Simulation summary

AgSb$_3$ [P4/mmm, #123] by r2SCAN → basal-plane resistivity scaling figure of merit (ρ$_{0λ}$) 8.232 10⁻¹⁶ Ω m², product of resistivity and electron mean free path along the c direction 18.45 10⁻¹⁶ Ω m²
CaIr$_2$SiGe [I4mm, #107] by PBEsol → basal-plane resistivity scaling figure of merit (ρ$_{0λ}$) 20.72 10⁻¹⁶ Ω m², product of resistivity and electron mean free path along the c direction 13.85 10⁻¹⁶ Ω m², Poisson's ratio (Hill) 0.252, longitudinal sound velocity v$_l$ (polycrystalline) 5.013 km/s, S-wave velocity of the polycrystalline material 2.886 km/s, Debye characteristic temperature from elastic data 370.9 K
TiCu$_3$ [P4/mmm, #123] by r2SCAN → basal-plane resistivity scaling figure of merit (ρ$_{0λ}$) 6.438 10⁻¹⁶ Ω m², product of resistivity and electron mean free path along the c direction 10.37 10⁻¹⁶ Ω m²
Au [Fm-3m], -3% biaxial strain in the (111) plane by LDA → basal-plane resistivity scaling figure of merit (ρ$_{0λ}$) 8.020 10⁻¹⁶ Ω m², product of resistivity and electron mean free path along the c direction 8.419 10⁻¹⁶ Ω m², average in-plane stress (tensile positive) -9.015 GPa
ZrNiSi [P4/nmm] by PBEsol → basal-plane resistivity scaling figure of merit (ρ$_{0λ}$) 13.36 10⁻¹⁶ Ω m², product of resistivity and electron mean free path along the c direction 34.78 10⁻¹⁶ Ω m², Poisson's ratio (Hill) 0.263, longitudinal sound velocity v$_l$ (polycrystalline) 6.672 km/s, S-wave velocity of the polycrystalline material 3.782 km/s, Debye characteristic temperature from elastic data 509.7 K
ScCu$_2$ [P6/mmm, #191] by r2SCAN → basal-plane resistivity scaling figure of merit (ρ$_{0λ}$) 7.468 10⁻¹⁶ Ω m², product of resistivity and electron mean free path along the c direction 15.11 10⁻¹⁶ Ω m²
BaZn2GaGe [I-4m2] by PBEsol → basal-plane resistivity scaling figure of merit (ρ$_{0λ}$) 11.00 10⁻¹⁶ Ω m², product of resistivity and electron mean free path along the c direction 25.48 10⁻¹⁶ Ω m², Poisson's ratio (Hill) 0.281, longitudinal sound velocity v$_l$ (polycrystalline) 3.834 km/s, S-wave velocity of the polycrystalline material 2.115 km/s, Debye characteristic temperature from elastic data 253.6 K
CaMgAu$_2$ [P4/mmm, #123] by r2SCAN → basal-plane resistivity scaling figure of merit (ρ$_{0λ}$) 11.09 10⁻¹⁶ Ω m², product of resistivity and electron mean free path along the c direction 8.643 10⁻¹⁶ Ω m²
CaPt$_3$Al$_2$ [P6/mmm, #191] by PBEsol → basal-plane resistivity scaling figure of merit (ρ$_{0λ}$) 36.63 10⁻¹⁶ Ω m², product of resistivity and electron mean free path along the c direction 7.215 10⁻¹⁶ Ω m², Poisson's ratio (Hill) 0.270, longitudinal sound velocity v$_l$ (polycrystalline) 4.872 km/s, S-wave velocity of the polycrystalline material 2.737 km/s, Debye characteristic temperature from elastic data 349.8 K
VNi$_3$ [I4/mmm, #139], in the unit cell of TaNi$_3$ by r2SCAN → basal-plane resistivity scaling figure of merit (ρ$_{0λ}$) 13.32 10⁻¹⁶ Ω m², product of resistivity and electron mean free path along the c direction 12.73 10⁻¹⁶ Ω m²
LaAuSb [P3m1, #156] by r2SCAN → basal-plane resistivity scaling figure of merit (ρ$_{0λ}$) 23.56 10⁻¹⁶ Ω m², product of resistivity and electron mean free path along the c direction 17.26 10⁻¹⁶ Ω m²
VRu [P4/nmm, #129] by PBEsol → basal-plane resistivity scaling figure of merit (ρ$_{0λ}$) 6.204 10⁻¹⁶ Ω m², product of resistivity and electron mean free path along the c direction 11.21 10⁻¹⁶ Ω m²